Calculated properties

r²SCAN molecular dynamics gives the recoil ejection of Hf from the surface of bare HfN(100) (kick along the outward normal to the Hf atom, which has 5 Hf-N bonds to the surface and lies 0.14 Å below the highest atom, 0.82 nm² cell at 0 K, one trajectory after a recoil of 10.5 eV) a restoring force on Hf at 16.08 fs of 2.19 eV/Å, a restoring force on Hf at 32.89 fs of 4.30 eV/Å, a restoring force on Hf at 49.74 fs of 5.72 eV/Å, a restoring force on Hf at 72.19 fs of 3.49 eV/Å, a restoring force on Hf at 103.07 fs of 1.46 eV/Å and a restoring force on Hf at 136.75 fs of 1.26 eV/Å.